Computed values

ordered LiGa0.5Al0.5O2 in C2/m, #12
functional: GGA-PBEsol
formation energy from the elements: -2.42 eV atom⁻¹